First-principles data

* fluorinated (110) face of rutile-phase SnO2 carrying 9.3 fluorine atoms per square nanometer, top Sn atom (originally bonded to 5 O and 1 F) carrying 2 NH3, A = 1.29 nm² per surface cell: r2SCAN+rVV10 (remark: a state may be metastable; sensitive to the slab's thickness) Bader atomic charge of Sn 2.55 e, Q_Bader(ligands, total) 0.30 e, outward displacement of the Sn atom 0.26 angstrom, shortest tin–surface bond length 2.09 angstrom, number of remaining Sn–surface bonds 5